DFT results

Q: What does AM05 give for the (11-20) surface of γ-MoC in P-6m2 (8.7 Å film)?
A: The electron work function is 4.19 eV.
Experiment gives MoC (phase not stated) a work function of 3.8 eV.